DFT results

crystal & functional & interfacial energy [J m⁻²] \\
\hline
ScAs on c-BN(001) & r²SCAN & 3.43 \\
LaPb$_3$ on AlGaSb$_2$(110) & r²SCAN & 0.26 \\
OsB$_2$ on ZnO(0001) & r²SCAN & 1.06 \\
VSi$_2$ on ZnTe(110) & r²SCAN & 1.72 \\
Ta$_2$Ni on InGaP$_2$(001) & r²SCAN & 0.09 \\
CoSi$_2$ on Si(001), with Al segregated at the interface & r²SCAN & 1.18 \\
ScSi on Si(111), with Zr segregated at the interface & r²SCAN & 0.45 \\
YPd$_3$ on c-BN(001) & r²SCAN & 3.60 \\
ZrAl$_3$ on InGaAs$_2$(110) & r²SCAN & 0.90 \\
ScSi on Si(111), with Hf segregated at the interface & r²SCAN & 0.58 \\
Y$_2$In on c-BN(110) & r²SCAN & 1.88 \\
PtSb on ZnO(0001) & r²SCAN & 1.19 \\
Ta$_2$Co on α-Ga$_2$O$_3$(0001) & r²SCAN & -1.51 \\
NbIr on Ge(110) & r²SCAN & 0.89 \\
Ca on InGaAs$_2$(110) & r²SCAN & -3.30 \\
NbRh on diamond(001) & r²SCAN & 3.84 \\